DFT results

We ran SOGGA on Sr substituting for La in CaLa3Bi4 (space group Pm-3m) (1 in 12) (remark: doubtful: it includes the strain energy of another functional's geometry) and found that its substitutional energy is 1.03 eV.